DFT results

r2SCAN+rVV10 shifted to the HSE06 gap predicts that TlCl₂ (I4₁/a) has a refractive index in the long-wavelength limit of 1.97, a high-frequency dielectric constant of 3.87, an optical constant n at 589 nm of 2.07, a long-wavelength Δn of 0.015, a birefringence Δn at 589 nm of 0.009 and an Abbe no. of 11. r2SCAN+rVV10 shifted to the HSE06 gap predicts that GaNbO4 (I-4) has a refractive index in the long-wavelength limit of 1.58, a high-frequency dielectric constant of 2.49, an optical constant n at 589 nm of 1.60, a long-wavelength Δn of 0.001, a birefringence Δn at 589 nm of 0.001 and an Abbe no. of 38. r2SCAN shifted to the HSE06 gap predicts that Li2CdZnP2 (R3m) has a refractive index in the long-wavelength limit of 2.94, a high-frequency dielectric constant of 8.63, an optical constant n at 589 nm of 3.35, a long-wavelength Δn of 0.033, a birefringence Δn at 589 nm of 0.077 and a photon energy at which the direct absorption coefficient reaches 1 μm⁻¹ of 1.87 eV. r2SCAN+rVV10 shifted to the HSE06 gap gives PaOSCl (R3m) a refractive index in the long-wavelength limit of 2.48, a high-frequency dielectric constant of 6.13, an optical constant n at 589 nm of 2.70, a long-wavelength Δn of 0.264, a birefringence Δn at 589 nm of 0.353 and an Abbe no. of 7.2. r2SCAN+rVV10 shifted to the HSE06 gap predicts that C11H16Cl3N3OV (P21) has a refractive index in the long-wavelength limit of 1.70, a high-frequency dielectric constant of 2.88, an optical constant n at 589 nm of 1.72, a long-wavelength Δn of 0.099, a birefringence Δn at 589 nm of 0.105 and an Abbe no. of 41. r2SCAN+rVV10 shifted to the HSE06 gap predicts that C₄H₄CuN₂O₄Re (P2₁/c) has a refractive index in the long-wavelength limit of 2.00, a high-frequency dielectric constant of 4.02, an optical constant n at 589 nm of 2.16, a long-wavelength Δn of 0.270, a birefringence Δn at 589 nm of 0.437 and a photon energy at which the direct absorption coefficient reaches 1 μm⁻¹ of 2.48 eV. r2SCAN+rVV10 shifted to the HSE06 gap gives K₃Sm₂ErS₆ (C2/m) a refractive index in the long-wavelength limit of 2.17, a high-frequency dielectric constant of 4.69, an optical constant n at 589 nm of 2.27, a long-wavelength Δn of 0.110, a birefringence Δn at 589 nm of 0.139 and an Abbe no. of 15. r2SCAN+rVV10 shifted to the HSE06 gap predicts that Rb2PbO2 (P-1) has a refractive index in the long-wavelength limit of 1.95, a high-frequency dielectric constant of 3.79, an optical constant n at 589 nm of 2.05, a long-wavelength Δn of 0.070, a birefringence Δn at 589 nm of 0.090 and a photon energy at which the direct absorption coefficient reaches 1 μm⁻¹ of 3.17 eV.